At the r2SCAN+rVV10//rev-vdW-DF2 level, cyclic CCHCHCHCH adsorbed on the Rh(100) surface (remark: the same calculation in rev-vdW-DF2 missed its lab check) shows a reaction energy of formation from gaseous CH₄ and gaseous H₂ of 4.98 eV.